Calculated properties

| formula | symmetry | case | theory | ΔE_ads of OOH at the RPA level [eV] |
|---|---|---|---|---|
| hexagonal Rh₂Bi₃ | P6₃/mmc | (0001) surface plane, sites: 1 | RPA, on RPBE's structures | 3.89 |